Calculated properties

[r²SCAN] Y2TiPt4Ga3 in P-4m2: electrons per atom (filled shells, Ga 4s) = 1.2, band centre from the Fermi level (filled shells, Ga 4s) = -7.26 eV, electrons per atom (filled shells, Ga 4p) = 2.4, band centre from the Fermi level (filled shells, Ga 4p) = -3.47 eV
[r²SCAN] Ho3FeB7 in Cmcm: electrons per atom (filled shells, Ho 5d) = 2.1, band centre from the Fermi level (filled shells, Ho 5d) = -3.41 eV, electrons per atom (filled shells, Fe 3d) = 6.7, band centre from the Fermi level (filled shells, Fe 3d) = -2.17 eV, electrons per atom (filled shells, B 2p) = 2.5, band centre from the Fermi level (filled shells, B 2p) = -4.01 eV
[r²SCAN] CaMg3Ga in P21/m: electrons per atom (filled shells, Ga 4s) = 1.7, band centre from the Fermi level (filled shells, Ga 4s) = -6.29 eV, electrons per atom (filled shells, Ga 4p) = 3.9, band centre from the Fermi level (filled shells, Ga 4p) = -2.04 eV
[r²SCAN] Ca4CuAuN2 in Amm2: electrons per atom (filled shells, Cu 3d) = 9.9, band centre from the Fermi level (filled shells, Cu 3d) = -2.32 eV, electrons per atom (filled shells, Au 5d) = 9.9, band centre from the Fermi level (filled shells, Au 5d) = -4.50 eV, electrons per atom (filled shells, N 2p) = 4.8, band centre from the Fermi level (filled shells, N 2p) = -1.47 eV
[r2SCAN+rVV10] C2H8Br2CdN4S2 in Pnma: electrons per atom (filled shells, H 1s) = 0.5, band centre from the valence band top (filled shells, H 1s) = -7.98 eV, electrons per atom (filled shells, S 3p) = 4.5, band centre from the valence band top (filled shells, S 3p) = -1.61 eV, electrons per atom (filled shells, Br 4p) = 5.7, band centre from the valence band top (filled shells, Br 4p) = -1.41 eV
[r²SCAN] MgAg2Zn in Imm2: electrons per atom (filled shells, Ag 4d) = 9.9, band centre from the Fermi level (filled shells, Ag 4d) = -5.34 eV, electrons per atom (filled shells, Zn 3d) = 10, band centre from the Fermi level (filled shells, Zn 3d) = -7.68 eV
[r²SCAN] La3Ir2Si4 in C2/m: electrons per atom (filled shells, La 5d) = 2.1, band centre from the Fermi level (filled shells, La 5d) = -2.52 eV, electrons per atom (filled shells, La 4f) = 0.2, band centre from the Fermi level (filled shells, La 4f) = -1.81 eV, electrons per atom (filled shells, Ir 5d) = 8.1, band centre from the Fermi level (filled shells, Ir 5d) = -2.84 eV
[r2SCAN+U] SrMn3(PO4)3 in Imma: electrons per atom (filled shells, Mn 3d) = 5.1, band centre from the valence band top (filled shells, Mn 3d) = -2.83 eV, electrons per atom (filled shells, P 3p) = 1.0, band centre from the valence band top (filled shells, P 3p) = -6.31 eV, electrons per atom (filled shells, O 2p) = 5.1, band centre from the valence band top (filled shells, O 2p) = -4.17 eV
[r2SCAN+rVV10] C11H12N2O3S in P-1: electrons per atom (filled shells, N 2p) = 3.7, band centre from the valence band top (filled shells, N 2p) = -6.07 eV, electrons per atom (filled shells, S 3p) = 4.4, band centre from the valence band top (filled shells, S 3p) = -1.11 eV
[r²SCAN] hexagonal La2O3 in P-3m1: electrons per atom (filled shells, La 5d) = 1.2, band centre from the valence band top (filled shells, La 5d) = -1.79 eV, electrons per atom (filled shells, La 4f) = 0.2, band centre from the valence band top (filled shells, La 4f) = -0.94 eV, electrons per atom (filled shells, O 2p) = 4.8, band centre from the valence band top (filled shells, O 2p) = -1.20 eV
[r2SCAN+rVV10] Ba3Sb2 in I-42d: electrons per atom (filled shells, Ba 5p) = 6.0, band centre from the valence band top (filled shells, Ba 5p) = -13.56 eV, electrons per atom (filled shells, Sb 5s) = 1.8, band centre from the valence band top (filled shells, Sb 5s) = -7.78 eV, electrons per atom (filled shells, Sb 5p) = 5.0, band centre from the valence band top (filled shells, Sb 5p) = -0.99 eV
[r2SCAN+rVV10] KCrP2Se7 in C2: electrons per atom (filled shells, K 3p) = 6.0, band centre from the valence band top (filled shells, K 3p) = -13.72 eV, electrons per atom (filled shells, Cr 3d) = 4.7, band centre from the valence band top (filled shells, Cr 3d) = -1.82 eV, electrons per atom (filled shells, P 3p) = 3.0, electrons per atom (filled shells, Se 4p) = 4.5
[r²SCAN] Ba2Pt6BSb in R-3m: electrons per atom (filled shells, Ba 5p) = 6.0, band centre from the Fermi level (filled shells, Ba 5p) = -13.26 eV, electrons per atom (filled shells, Pt 5d) = 9.1, band centre from the Fermi level (filled shells, Pt 5d) = -3.19 eV, electrons per atom (filled shells, B 2p) = 2.7, band centre from the Fermi level (filled shells, B 2p) = -4.67 eV
[r²SCAN] MgIrPtB in Amm2: electrons per atom (filled shells, Ir 5d) = 8.0, band centre from the Fermi level (filled shells, Ir 5d) = -3.70 eV, electrons per atom (filled shells, Pt 5d) = 9.0, band centre from the Fermi level (filled shells, Pt 5d) = -3.54 eV, electrons per atom (filled shells, B 2p) = 2.5, band centre from the Fermi level (filled shells, B 2p) = -5.18 eV
[r2SCAN+U] Cs2LaPu3O12 in C2/m: electrons per atom (filled shells, Cs 5p) = 5.9, band centre from the valence band top (filled shells, Cs 5p) = -6.82 eV, electrons per atom (filled shells, La 5d) = 1.0, band centre from the valence band top (filled shells, La 5d) = -2.97 eV, electrons per atom (filled shells, La 4f) = 0.2, band centre from the valence band top (filled shells, La 4f) = -1.78 eV
[r²SCAN] LaPd2Sn2 in P4/nmm: electrons per atom (filled shells, La 5d) = 2.0, band centre from the Fermi level (filled shells, La 5d) = -2.14 eV, electrons per atom (filled shells, La 4f) = 0.1, band centre from the Fermi level (filled shells, La 4f) = -1.69 eV, electrons per atom (filled shells, Pd 4d) = 9.3, band centre from the Fermi level (filled shells, Pd 4d) = -3.36 eV
[r²SCAN] URh2B2C in I4/mmm: electrons per atom (filled shells, U 6d) = 2.3, band centre from the Fermi level (filled shells, U 6d) = -3.63 eV, electrons per atom (filled shells, U 5f) = 2.8, band centre from the Fermi level (filled shells, U 5f) = -1.01 eV, electrons per atom (filled shells, Rh 4d) = 8.1, band centre from the Fermi level (filled shells, Rh 4d) = -3.17 eV
[r²SCAN] Sr2MgIr4Sn3 in P-4m2: electrons per atom (filled shells, Ir 5d) = 8.4, band centre from the Fermi level (filled shells, Ir 5d) = -2.33 eV, electrons per atom (filled shells, Sn 5s) = 1.5, band centre from the Fermi level (filled shells, Sn 5s) = -8.09 eV, electrons per atom (filled shells, Sn 5p) = 2.9, band centre from the Fermi level (filled shells, Sn 5p) = -3.47 eV
[r2SCAN+rVV10] NbOF3 in P-421m: electrons per atom (filled shells, Nb 4d) = 2.3, band centre from the valence band top (filled shells, Nb 4d) = -3.45 eV, electrons per atom (filled shells, O 2p) = 4.7, band centre from the valence band top (filled shells, O 2p) = -1.10 eV, electrons per atom (filled shells, F 2p) = 5.5, band centre from the valence band top (filled shells, F 2p) = -2.73 eV
[r2SCAN+rVV10] ordered Ba3PdI1.5Cl0.5 in C2/m: electrons per atom (filled shells, Cl 3p) = 5.8, band centre from the Fermi level (filled shells, Cl 3p) = -6.54 eV
[r²SCAN] Ag5Si2S7 in Cc: electrons per atom (filled shells, Ag 4d) = 9.8, band centre from the Fermi level (filled shells, Ag 4d) = -3.07 eV, electrons per atom (filled shells, Si 3p) = 2.2, electrons per atom (filled shells, S 3p) = 4.8, band centre from the Fermi level (filled shells, S 3p) = -3.05 eV
[r²SCAN] Ti4V2Ga3C3 in C2/c: electrons per atom (filled shells, Ga 4p) = 2.3, band centre from the Fermi level (filled shells, Ga 4p) = -2.90 eV, electrons per atom (filled shells, C 2p) = 3.3, band centre from the Fermi level (filled shells, C 2p) = -3.92 eV
[r²SCAN] Hf3RhPd2Al3 in P-62m: electrons per atom (filled shells, Hf 5d) = 2.9, band centre from the Fermi level (filled shells, Hf 5d) = -2.55 eV, electrons per atom (filled shells, Rh 4d) = 8.4, band centre from the Fermi level (filled shells, Rh 4d) = -3.04 eV, electrons per atom (filled shells, Pd 4d) = 9.1, band centre from the Fermi level (filled shells, Pd 4d) = -4.22 eV
[r2SCAN+rVV10] C9H6CrO3 in P2_1/m: electrons per atom (filled shells, O 2p) = 4.5, band centre from the valence band top (filled shells, O 2p) = -5.92 eV
[r²SCAN] Ba4Mg3Au in P4/mmm: electrons per atom (filled shells, Ba 5p) = 6.0, band centre from the Fermi level (filled shells, Ba 5p) = -14.22 eV, electrons per atom (filled shells, Au 5d) = 9.9, band centre from the Fermi level (filled shells, Au 5d) = -4.34 eV
[r2SCAN+rVV10] CuC4NH3I in P-1: electrons per atom (filled shells, Cu 3d) = 9.8, band centre from the valence band top (filled shells, Cu 3d) = -1.29 eV, electrons per atom (filled shells, C 2p) = 2.4, band centre from the valence band top (filled shells, C 2p) = -6.27 eV, electrons per atom (filled shells, N 2p) = 3.3, band centre from the valence band top (filled shells, N 2p) = -5.87 eV
[r2SCAN+rVV10] Nb2WTe4Se2 in R3m: electrons per atom (filled shells, Te 5p) = 4.1, band centre from the Fermi level (filled shells, Te 5p) = -2.75 eV, electrons per atom (filled shells, Se 4p) = 4.3, band centre from the Fermi level (filled shells, Se 4p) = -3.91 eV
[r²SCAN] TiMo2Sn in Ama2: electrons per atom (filled shells, Ti 3d) = 2.9, band centre from the Fermi level (filled shells, Ti 3d) = -1.61 eV, electrons per atom (filled shells, Mo 4d) = 5.4, band centre from the Fermi level (filled shells, Mo 4d) = -2.11 eV, electrons per atom (filled shells, Sn 5s) = 1.2, band centre from the Fermi level (filled shells, Sn 5s) = -8.58 eV
[r²SCAN] Ca2Ru3RhSi4 in P-4m2: electrons per atom (filled shells, Ru 4d) = 7.7, band centre from the Fermi level (filled shells, Ru 4d) = -2.49 eV, electrons per atom (filled shells, Rh 4d) = 8.5, band centre from the Fermi level (filled shells, Rh 4d) = -3.23 eV, electrons per atom (filled shells, Si 3p) = 2.9, band centre from the Fermi level (filled shells, Si 3p) = -3.56 eV
[r2SCAN+rVV10] GeTeSe in Immm: electrons per atom (filled shells, Ge 4s) = 1.4, band centre from the Fermi level (filled shells, Ge 4s) = -10.07 eV, electrons per atom (filled shells, Ge 4p) = 2.3, electrons per atom (filled shells, Te 5s) = 1.8, band centre from the Fermi level (filled shells, Te 5s) = -11.51 eV, electrons per atom (filled shells, Te 5p) = 4.1
[r²SCAN] NdCu4Ag in F-43m: electrons per atom (filled shells, Nd 5d) = 2.8, band centre from the Fermi level (filled shells, Nd 5d) = -2.61 eV, electrons per atom (filled shells, Cu 3d) = 9.7, band centre from the Fermi level (filled shells, Cu 3d) = -3.01 eV, electrons per atom (filled shells, Ag 4d) = 9.8, band centre from the Fermi level (filled shells, Ag 4d) = -5.02 eV
[r²SCAN] SrMg6Sn2 in P4/mmm: electrons per atom (filled shells, Sn 5s) = 1.7, band centre from the Fermi level (filled shells, Sn 5s) = -7.48 eV, electrons per atom (filled shells, Sn 5p) = 4.0, band centre from the Fermi level (filled shells, Sn 5p) = -2.36 eV